Simulation summary

According to LAK with a full core hole on r2SCAN geometries, an O atom (neighbours Ga at 1.84 Å (which has 4 O), In at 2.06 Å (5 O), In at 2.10 Å (6 O)) in amorphous ternary oxide containing indium and gallium in a mole ratio of 2 to 1 (quenched structure 8 without defects, reorganized into a lower-energy form, spectrum broadened by 1 eV, energy scale aligned using the measured ZnO peak) (remark: such values missed their lab check; a learned potential made the glass) has an onset of the O K-edge absorption (where the cross-section reaches 0.25 Mb) of 531.77 eV, a centroid of the O K-edge absorption (over 528 to 548 eV) of 538.64 eV, a peak energy of the O K-edge absorption (1st of 2 peaks) of 533.4 eV and a peak energy of the O K-edge absorption (2nd of 2 peaks) of 537.8 eV.
According to optB88-vdW//rev-vdW-DF2, C₆H₆ on Mo(321) with 16.2 preadsorbed O atoms per nm² (periodic surface cell of 1.11 square nanometres) (remark: the same calculation in rev-vdW-DF2 missed its lab check on clean surfaces) has an adsorption energy (negative if bound) of -0.82 eV.
According to r2SCAN molecular dynamics, the recoil ejection of O from the surface of ruthenium (101̄0) (clean starting surface, added oxygen coverage 13.1 nm⁻²) (one trajectory with 5.101 eV imparted along the outward normal to the topmost atom, O, held to the surface by 2 O-Ru bonds, 0.92 nm² surface cell at 0 K) has a magnetic moment within the O's atomic spheres (at 7.35 fs) of 0.00 μB, a magnetic moment within the O's atomic spheres (at 17.44 fs) of 1.11 μB, a magnetic moment within the O's atomic spheres (at 32.83 fs) of 1.36 μB and a magnetic moment within the O's atomic spheres (at 53.83 fs) of 1.50 μB.
At the r2SCAN-D4//ωB97X-D3(BJ) level, the gas-phase dissociative ionization e⁻ + NbCl4(NHtBu) → NbCl4 + NHtBu⁺ (rearranged) + 2 e⁻ (remark: not checked against measurements) shows a thermochemical threshold energy at 0 K of 7.68 eV.
According to PBE0-D3(BJ)//ωB97X-D3(BJ), the gas-phase ion-pair formation e⁻ + LaCl2(NEt2) → LaCl(NEt2)⁺ (rearranged) + Cl⁻ + e⁻ (remark: not checked against measurements) has a thermochemical threshold energy at 0 K of 6.77 eV.
At the r2SCAN molecular dynamics level, one impact of a neutral 25 eV Ar atom on bare amorphous Al2O3 (incident along the normal, aimed at a point 0.1 Å from the middle of the widest gap between the top atoms, on a line that passes 0.60 Å from O 1.6 Å below the top and 1.78 Å from Al 1.7 Å below the top, slab at 0 K, depths below the host's highest atom, negative above it) (remark: the total energy wasn't well conserved; one trajectory, not a mean; a learned potential made the glass) shows a kinetic energy of the slab (at 264 fs) of 8.52 eV.
At the optB88-vdW//rev-vdW-DF2 level, the reaction Si3H8* + Cl* → SiH3SiH2SiH2* + HCl* on Ru/Si-terminated CsCl-type RuSi(110) precovered with 7.2 Cl per nm² (periodic surface cell of 0.97 square nanometres) (remark: the same calculation in rev-vdW-DF2 missed its lab check on clean surfaces' barriers; the surface itself rearranges; the layer rearranges into a higher form than its reference, and a lower one may exist; it may split as it lands; the barrier may be too high, as the path starts above the reactants' lowest state; the barrier may be too low, as DFT didn't follow the whole path) shows an activation barrier from the separately adsorbed reactants of 2.43 eV.
At the r2SCAN+rVV10 level, a vacuum-separated Hf₀.₅Zr₀.₅O₂ (001) slab containing 6 cation planes and constructed from the antipolar orthorhombic structure (space group Pbca) (indexed on a 10.0 × 5.2 × 5.1 Å cell, Hf and Zr in alternate planes, bare, doped with 1 Si for Hf per 53 Å² cell, dopants in the middle layers) (remark: not checked against measurements; the k-mesh can miss a band edge) shows an ionisation energy (face with the higher vacuum level) of 7.07 eV, an ionisation energy (face with the lower vacuum level) of 7.04 eV, an electron affinity (face with the higher vacuum level) of 3.10 eV, an electron affinity (face with the lower vacuum level) of 3.07 eV and a calculated band gap (counting any surface states) of 3.97 eV.
At the LAK ΔSCF on r2SCAN geometries level, an O atom (neighbours Ga at 1.85 Å (which has 4 O), In at 2.10 Å (5 O), In at 2.18 Å (6 O); 3.98 Å from the defect) at an O vacancy (charge +2; the missing O was bonded to 3 Ga; nearest metals Ga at 2.0 Å, Ga at 2.2 Å, Ga at 2.3 Å, Ga at 3.2 Å and In at 3.5 Å) in amorphous ternary oxide containing indium and gallium in a mole ratio of 1 to 1 (remark: not checked against measurements; a learned potential made the glass; without the cell's charged background, about 0.2 eV higher per unit of positive charge) shows a core-level O 1s binding-energy shift (relative to its element's mean in the defect-free film) of -0.15 eV.
According to G0W0@ωB97X-D3(BJ)//ωB97X-D3(BJ), gaseous FeF(CO) (name: carbonylfluoroiron) (remark: not checked against measurements) has a binding energy of occupied level 1 (counted from the highest, with levels of like energy grouped) of 8.5 eV, a binding energy of occupied level 2 (counted from the highest, with levels of like energy grouped) of 10.2 eV, a binding energy of occupied level 3 (counted from the highest, with levels of like energy grouped) of 10.5 eV, a binding energy of occupied level 4 (counted from the highest, with levels of like energy grouped) of 12.1 eV, a binding energy of occupied level 5 (counted from the highest, with levels of like energy grouped) of 12.8 eV and a binding energy of occupied level 6 (counted from the highest, with levels of like energy grouped) of 13.0 eV.
At the HSE06 level, barium on the zirconium site (BaZr) in monoclinic zirconium(IV) oxide in P2₁/c (total magnetic moment 2 μB for q = +2 and 1 μB for q = +1) (remark: the same atoms are lower as another defect; the host also self-traps holes; such energies were too low in their lab check) shows a vertical photoionization energy (hole release from charge +2) of 2.01 eV.
According to PW6B95-D3(BJ)//ωB97X-D3(BJ), the gas-phase protolysis Pt(MeCp)(CH3)3 + (CH3)3CNH2 → Pt((CH3)3CNH)(MeCp)(CH3)2 + CH4 (remark: the same calculation in ωB97M-V missed its lab check on transition metals' reaction enthalpies) has a reaction enthalpy at 298 K of 21.3 kJ/mol.
At the HSE06 level, an O vacancy in the interfacial region between Al₂O₃ and the In-terminated InAs(001) substrate ((1 Al, 2 In)-coordinated site in InAs, d = 0.2 Å from interface 2, lower cation-terminated (001) face in contact with Al₂O₃) (remark: one site in one model; one charge is only metastable; includes a wider rearrangement of the stack; not converged with the cell's size; an unsure charge correction; this method missed its lab check; includes rebonding) shows a mass-weighted displacement ΔQ between the charge states (+2/0) of 29.5 amu^½ Å.
According to ωB97M-V//r2SCAN+rVV10, NF3 adsorbed on bare MgO(100) (coverage 0.71 per nm², reacted: split into NF (on Mg and O) and 2 × F (on Mg), 2 F-N bonds opened) (remark: not checked against measurements; other products may be lower) has a reactive adsorption energy from the gas (negative if exothermic) of -1.06 eV.
According to r2SCAN+rVV10, the reaction SbH2* → SbH* + H* (decomposition of an adsorbed fragment; the group's H moves to a surface Ge atom that is bonded to its site, and its Sb atom bonds to a surface Ge atom that is bonded to its site) at neighbouring atoms of two dimers in one row (Ge-SbH2 and Ge-H) on clean Ge(001)-(2×1) apart from the reaction site (2.56 nm² simulation cell) (remark: not checked against measurements; a state with two lone dangling bonds may have a lower, spin-polarized form) has a reaction energy of -0.34 eV.
At the HSE06 on r2SCAN geometries level, MgZnO2 (Pmc21) with Hf on 6.25% of the Zn sites (1.3×10²¹ cm⁻³) (ordered alloy, periodic array of neutral dopants, at the undoped r2SCAN lattice, no spin-orbit coupling) (remark: not checked against measurements) shows a calculated band gap of the undoped host of 3.844 eV and a calculated gap between the doped cell's filled and empty bands (at the sampled k-points) of 1.192 eV.
According to RPBE on r2SCAN geometries, indium on the carbon site (InC) in AlCTa₂ in P6₃/mmc (remark: not checked against measurements) has a solution energy (against bulk In and diamond) of 9.42 eV.
According to r2SCAN+rVV10, the etch step (*O)3Si(NH2) + HF(g) + H2O(g) → (*O)2SiF(NH2) + *OH + H2O(g) (HF breaking the Si-O back bond, with H2O as the proton's relay) on α-cristobalite SiO₂(101) surface with 4.9 single silanols/nm² (lateral cell size: 1.63 nm²) (remark: not checked against measurements; a proton is already shared or passed in the adsorbed state; other bonds change too) has a co-adsorption energy of both molecules before reaction (negative if bound) of -1.65 eV.
According to GGA-PBEsol, the indium–vacancy pair moving on the niobium sublattice in columbium in Im3̄m (path: the lowest for long-range travel) (remark: this method makes the host too soft in shear; a rival form or path lies close; this method missed its lab check) has a slope of the migration barrier with tensile biaxial strain in the (110) plane (minimum over orientations) of -78 meV/%, a slope of the migration barrier with tensile biaxial strain in the (110) plane (maximum over orientations) of 47 meV/%, a slope of the migration barrier with tensile strain under uniaxial stress along [100] (minimum over orientations) of -16 meV/% and a slope of the migration barrier with tensile strain under uniaxial stress along [100] (maximum over orientations) of 8 meV/%.
At the PBEsol ΔSCF on r2SCAN+rVV10 geometries level, a surface Si atom (bonded to 3 N, and to O of the adsorbate; 0.3 Å below the adsorbate-free surface's top heavy atom; Si-N 1.69 to 1.78 Å, Si-adsorbate O 1.68 Å) beside intact adsorbed Mo(CO)6 on beta-Si₃N₄ (0001) (clean surface) (0.67 nm⁻² coverage) (remark: its lab check passed, but had no case like this; the surface is metastable, as it has a lower form; at best metastable, as a reacted form is lower) shows a core-level Si 2p3/2 binding energy (from the vacuum level of the adsorbate-free surface, calibrated to one measured line) of 107.75 eV and a core-level Si 2p3/2 binding-energy shift (relative to the substrate's own line) of 1.03 eV.
According to r2SCAN+rVV10//rev-vdW-DF2, atomic I adsorbed on Al-terminated θ-CuAl2(001) precovered with 6.2 C2H5 per nm² (1.46 nm² cell) (remark: the same calculation in rev-vdW-DF2 missed its lab check on clean surfaces; the surface itself rearranges; the layer has a lower arrangement that the search missed) has an adsorption energy (negative if bound) of -2.05 eV and a change in adsorption energy from the clean surface (positive if weaker) of 0.93 eV.
At the HSE06 level, N on B's site in BN in F-43m (net spin 0 μB at charge +2 and 1 μB at charge +1) (remark: such values missed their lab check) shows a relaxation energy (charge +2, from the geometry of charge +1) of 1.46 eV, a Huang Rhys factor (charge +2, from the geometry of charge +1) of 16, an effective phonon energy (charge +2, along the +2/+1 configuration coordinate) of 86 meV, a relaxation energy (charge +1, from the geometry of charge +2) of 2.90 eV, a Huang Rhys factor (charge +1, from the geometry of charge +2) of 33 and an effective phonon energy (charge +1, along the +2/+1 configuration coordinate) of 85 meV.
At the GGA-PBEsol level, (La, P):HfO₂, antipolar orthorhombic Pbca, La/(all cations) = 6.25%, P/(all cations) = 6.25% (fully relaxed, single Hf₂₈La₂P₂O₆₄ SQS) (remark: not checked against measurements) shows a shortest edge of the pseudocubic cell of 5.089 Å, a middle edge of the pseudocubic cell of 5.103 Å and a longest edge of the pseudocubic cell of 5.241 Å.
According to LAK on r2SCAN geometries, an O atom (bonded to 2 Ga and 1 Zn at 1.83 to 2.06 Å) in amorphous ternary oxide containing gallium and zinc in a mole ratio of 5 to 1 (defect-free quenched configuration #6) (remark: such values missed their lab check; a learned potential made the glass) has a quadrupole coupling C_Q of ¹⁷O of -3.70 MHz.
According to optB88-vdW//rev-vdW-DF2, the reaction Ni(CH2CHCH2)Cp(g) + 8 HCOOH(g) → Ni(s) + 16 CO(g) + 13 H2(g) (remark: this method missed its lab check, putting depositions too far uphill) has an electronic reaction energy of 17.06 eV, a reaction free energy with each gas at 1 bar (200 °C) of 0.59 eV, a reaction free energy with each gas at 1 bar (300 °C) of -2.15 eV and a reaction free energy with each gas at 1 bar (400 °C) of -4.90 eV.
At the DD-PBE0 on HSE06 geometries level, Sr on Hf's site next to Ta on Hf's site in HfZrO4 in Pc (polar orthorhombic phase, Hf and Zr in alternate (001) planes, charge 0, spin 1/2, about C1 symmetry, nucleus: Zr with 7 O at 2.01 to 2.33 Å, 2.1 Å from the atom with the most spin) (remark: this charge is never the stable one; the isotropic part is numerically unsure by about 3 MHz; the isotropic part lacks core polarization) shows an isotropic ⁹¹Zr hyperfine coupling a of 13.8 MHz.
At the r2SCAN molecular dynamics level, a struck N lattice atom in gallium mononitride in P6₃mc (wurtzite lattice, 4 Ga nearest neighbours, simulation cell of 192 atoms at 0 K, initial velocity at roughly 3° to [0001̄] and 3° to the direction towards a bonded neighbour, along a line passing 0.1 Å from the Ga atom 1.9 Å in front, a single 74 eV recoil event) (remark: the pseudopotentials are a few % off in the closest collision) shows a distance of the struck atom from its site (at 2.47 fs) of 0.76 Å, a distance of the struck atom from its site (at 3.59 fs) of 1.02 Å, a distance of the struck atom from its site (at 5.45 fs) of 1.04 Å, a distance of the struck atom from its site (at 8.07 fs) of 0.60 Å, a distance of the struck atom from its site (at 11.61 fs) of 0.51 Å and a distance of the struck atom from its site (at 17.51 fs) of 1.44 Å.
According to r²SCAN, CoSi2 in Fm-3m (fluorite-type structure, under a constant hydrostatic tension of 2 GPa, in shear on (001) along [110], other stresses relaxed, stress and strain counted from the hydrostatic state) has a stiffness of the softest long-wavelength acoustic wave (at 10.5% shear strain) of 17.1 GPa.
At the ωB97M-V//ωB97X-D3(BJ) level, the gas-phase protolysis Pt(CH3)3Cp + CH3SH → Pt(CH3S)(CH3)2Cp + CH4 shows a Eckart tunneling factor at the highest transition state (100 °C) of 3.1, a Eckart tunneling factor at the highest transition state (200 °C) of 1.9, a Eckart tunneling factor at the highest transition state (300 °C) of 1.5 and a Eckart tunneling factor at the highest transition state (400 °C) of 1.4.
At the rev-vdW-DF2//r2SCAN+rVV10 level, the reaction Zn* + 2 F* + 2 PEt3(g) → Zn vacancy + ZnF2(PEt3)2(g) at a top Zn atom (originally bonded to 5 F) on ZnF2(110) (1.65 nm² cell) (remark: not checked against measurements) shows an overall reaction energy per atom removed of 1.08 eV.
At the r2SCAN with half a core hole level, an O atom (neighbours Zn at 2.07 Å (which has 3 O), Zn at 2.11 Å (5 O), Zn at 2.11 Å (4 O), Zn at 2.14 Å (4 O), In at 2.24 Å (6 O); 2.58 Å from the defect) at an O vacancy (charge 0; the missing O was bonded to 4 Zn; nearest metals Zn at 1.7 Å, Zn at 1.7 Å, Zn at 1.8 Å, Zn at 2.4 Å and Zn at 3.2 Å) in amorphous ternary oxide containing indium and zinc in a mole ratio of 1 to 5 (1 eV broadening, energies calibrated against the measured ZnO peak) (remark: not checked against measurements; a learned potential made the glass) shows a peak cross-section of the O K-edge absorption (1st of 2 peaks) of 1.11 Mb and a peak cross-section of the O K-edge absorption (2nd of 2 peaks) of 1.00 Mb.
At the r²SCAN level, an O atom (bonded to 1 In and 3 Zn; 3.06 Å from the defect) at an O vacancy holding one H (charge +1; as H on metal; the missing O was bonded to 1 In and 2 Zn; nearest metals Zn at 1.9 Å, In at 1.9 Å, Zn at 2.4 Å, In at 3.4 Å and In at 3.5 Å) in amorphous ternary oxide containing indium and zinc in a mole ratio of 2 to 1 (remark: such values missed their lab check; a learned potential made the glass) shows a quadrupole coupling C_Q of ¹⁷O of 1.67 MHz and a field-gradient asymmetry η of 0.80.